Calculated properties

formula, case, theory, remark, "change in apparent activation energy relative to the clean surface, both measured from the gas phase [eV]"
the reaction Ru(Me-amd)2(CO)2* → Ru(CH3NC(CH3)NCH2)(Me-amd)(CO)2* + H* on Ru(0001) precovered with 3.8 NH per nm², "1.59 nm² cell, Me-amd: N,N'-dimethylacetamidinate", optB88-vdW//rev-vdW-DF2, the same calculation in rev-vdW-DF2 missed its lab check on clean surfaces' barriers; the clean surface was searched harder than the layer, 1.07
reaction MoCp(CO)2(NO)* + O* → Mo(cyclo[CCHCHCHCH])(CO)2(NO)* + OH* on Mo(110) precovered with 11.4 O per nm², surface cell area 1.75 nm², optB88-vdW//rev-vdW-DF2, "the same calculation in rev-vdW-DF2 missed its lab check on clean surfaces' barriers; the layer has a lower arrangement that the search missed; the layer rearranges into a higher form than its reference, and a lower one may exist; the clean surface's cell may differ in width", 3.38
reaction RhCp(CO)2* → Rh(CO)2* + (Cp)* on Rh(111) precovered with 7.6 CO per nm², surface cell area 1.57 nm², rev-vdW-DF2, this method missed its lab check on clean surfaces' barriers; DFT didn't follow the whole path; the clean surface's value is doubtful; it binds differently on the clean surface, 1.40
Zn(C2H5)2* → Zn(C2H5)* + C2H5* over Ir(111) precovered with acetylacetonate at 3.1 nm⁻², "1.61 nm² cell, acac: acetylacetonate", RPBE//rev-vdW-DF2, "the layer has a lower arrangement that the search missed; the layer rearranges into a higher form than its reference, and a lower one may exist; the search may have missed a lower arrangement of the layer; getting through the layer probably has a higher barrier; it binds differently on the clean surface; the clean surface's cell may differ in width", 2.42